HSE predicts that Sc6ZrTi (Pmm2, #25) has a theoretical band gap of 0.00 eV.
r2SCAN+SOC gives Hf3ZrBi2P2 (P3m1, #156) a theoretical band gap of 0.00 eV.
GGA-PBEsol predicts that Mg2Hf2Nb (I4/mmm, #139) has a theoretical band gap of 0.00 eV.
HSE predicts that Ti5Ta (P-62m, #189) (-2.4% uniaxial strain parallel to [0001]) has a theoretical band gap of 0.00 eV.
revPBE0 predicts that KBrCl6 (C2/m) has a theoretical band gap of 4.13 eV.
HSE predicts that Ta3Au3Zn3Al2Ga (P-1, #2) has a theoretical band gap of 0.00 eV.
r2SCAN+rVV10 predicts that Fe5WSi4 (P4/mmm, #123) has a theoretical band gap of 0.00 eV.
HSE gives SrMoPO2 (P4/mmm) (at 16 GPa) a theoretical band gap of 0.00 eV.
DFT-LDA gives PtPd2Ge4 (R-3m) a theoretical band gap of 0.00 eV.
N12-SX gives Ti3SSe3Te2 (P3m1) a theoretical band gap of 0.00 eV.
r²SCAN predicts that Ta7Mo (I4/mmm, #139) (+0.5% equibiaxial strain in (001)) has a theoretical band gap of 0.00 eV.
vdW-DF-C09 gives ZnHgSSe (P3m1, #156) a theoretical band gap of 0.51 eV.
DD-r2SCANH+SOC predicts that delafossite LaCuO2 (R-3m) (+1.6% biaxial strain in the (10-10) plane, other dimensions held) has a theoretical band gap of 4.54 eV.
GGA-PBEsol predicts that Ag3VSe4 (P-43m, #215) has a theoretical band gap of 0.61 eV.
SG4 predicts that TaNi3 (P6_3/mmc, #194) has a theoretical band gap of 0.00 eV.
r²SCAN predicts that MnFe6Ge6 (P6/mmm) (-1% uniaxial strain along [11-20]) has a theoretical band gap of 0.00 eV.